Computed values

Calculations on Sn in dilute solid solution in hexagonal tungsten mononitride [No. 187] with r²SCAN (remark: it replaces W; with a chemical potential of 0.0 eV for the replaced atom) yield a heat of solution ΔH_sol from the pure element of 2.40 eV. With r²SCAN, we obtain for Hf in dilute solid solution in hexagonal pentavanadium trisilicide (remark: it replaces V; with a chemical potential of -0.6 eV for the replaced atom) a heat of solution ΔH_sol from the pure element of -0.98 eV. With r²SCAN, we obtain for Al in dilute solid solution in α-titanium (remark: it replaces Ti) a heat of solution ΔH_sol from the pure element of -1.00 eV, a dissolution energy at saturation of 0.18 eV, a volume change of -2.5 Å³ per solute atom and a strongest solute–vacancy binding energy among neighboring sites of 0.01 eV. With r²SCAN, we obtain for Zn in dilute solid solution in PdIrB [No. 43] (remark: it replaces Pd; with a chemical potential of -0.4 eV for the replaced atom) a heat of solution ΔH_sol from the pure element of -0.86 eV. With r²SCAN, we obtain for Hf in dilute solid solution in Ir2BaSi2 [No. 14] (remark: it replaces Si; with a chemical potential of -1.85 eV for the replaced atom) a heat of solution ΔH_sol from the pure element of -0.11 eV. With r²SCAN, we obtain for In in dilute solid solution in cubic niobium mononitride (remark: it replaces Nb; with a chemical potential of -0.69 eV for the replaced atom) a heat of solution ΔH_sol from the pure element of 2.09 eV. With r²SCAN, we obtain for Ba in dilute solid solution in Co2CaGe2 [No. 139] (remark: it replaces Ca; with a chemical potential of -1.58 eV for the replaced atom) a heat of solution ΔH_sol from the pure element of -0.35 eV. Calculations on Ir in dilute solid solution in Pt2Si (diplatinum silicide) [No. 139] with r²SCAN (remark: it replaces Pt; with a chemical potential of -0.92 eV for the replaced atom) yield a heat of solution ΔH_sol from the pure element of -0.89 eV. With r²SCAN, we obtain for V in dilute solid solution in Rh3ScSi7 [No. 167] (remark: it replaces Sc; with a chemical potential of -2.08 eV for the replaced atom) a heat of solution ΔH_sol from the pure element of 0.03 eV. Calculations on Al in dilute solid solution in Ti8ON7 [No. 225] with r²SCAN (remark: it replaces Ti; with a chemical potential of -1.0 eV for the replaced atom) yield a heat of solution ΔH_sol from the pure element of 0.55 eV. Calculations on a dilute Si solute in α-WB [I41/amd] with r²SCAN (remark: it replaces B; with a chemical potential of -0.72 eV for the replaced atom) yield a heat of solution ΔH_sol from the pure element of 1.63 eV. Calculations on a dilute Te solute in Hf5C4N [Immm] with r²SCAN (remark: it replaces N; with a chemical potential of -3.81 eV for the replaced atom) yield a heat of solution ΔH_sol from the pure element of 4.21 eV. With r²SCAN, we obtain for Si in dilute solid solution in Sn2Mg4Sr [No. 136] (remark: it replaces Sn; with a chemical potential of -0.78 eV for the replaced atom) a heat of solution ΔH_sol from the pure element of -0.26 eV. Calculations on Cr in dilute solid solution in Pd2Si (palladium silicide) [No. 189] with r²SCAN (remark: it replaces Pd; with a chemical potential of -1.02 eV for the replaced atom) yield a heat of solution ΔH_sol from the pure element of -0.14 eV. Calculations on Se in dilute solid solution in Al9Co2 [No. 14] with r²SCAN (remark: it replaces Al; with a chemical potential of -0.06 eV for the replaced atom) yield a heat of solution ΔH_sol from the pure element of 0.53 eV. Calculations on a dilute Te solute in W [Im-3m] with r²SCAN (remark: it replaces W) yield a heat of solution ΔH_sol from the pure element of 3.07 eV, a dissolution energy at saturation of 3.25 eV, a volume change of 3.4 Å³ per solute atom and a strongest solute–vacancy binding energy among neighboring sites of 1.12 eV. With r²SCAN, we obtain for a dilute B-for-Ge substitution in GaMnGe [No. 129] (remark: with a chemical potential of 0.0 eV for the replaced atom) a heat of solution ΔH_sol from the pure element of 1.55 eV. Calculations on a dilute Ag solute in Ti2AlN [P63/mmc] with r²SCAN (remark: it replaces Al; with a chemical potential of -0.78 eV for the replaced atom) yield a heat of solution ΔH_sol from the pure element of 0.46 eV. Calculations on Ga in dilute solid solution in hexagonal Mn3Ge [No. 194] with r²SCAN (remark: it replaces Ge; with a chemical potential of -0.48 eV for the replaced atom) yield a heat of solution ΔH_sol from the pure element of -0.62 eV. Calculations on Cu in dilute solid solution in Pd7Se2 [No. 14] with r²SCAN (remark: it replaces Pd; with a chemical potential of -0.02 eV for the replaced atom) yield a heat of solution ΔH_sol from the pure element of 0.21 eV. With r²SCAN, we obtain for Au in dilute solid solution in L12 scandium trialuminide (remark: it replaces Al; with a chemical potential of -0.33 eV for the replaced atom) a heat of solution ΔH_sol from the pure element of -1.05 eV. With r²SCAN, we obtain for Ir in dilute solid solution in Co7W [No. 187] (remark: it replaces W; with a chemical potential of 0.0 eV for the replaced atom) a heat of solution ΔH_sol from the pure element of -1.05 eV. With r²SCAN, we obtain for a dilute Rh solute in W2C [P-31m] (remark: it replaces W; with a chemical potential of 0.0 eV for the replaced atom) a heat of solution ΔH_sol from the pure element of 0.56 eV. With r2SCAN+rVV10, we obtain for Si in dilute solid solution in Ti3Te4 [No. 12] (remark: it replaces Te; with a chemical potential of -1.14 eV for the replaced atom) a heat of solution ΔH_sol from the pure element of 0.57 eV.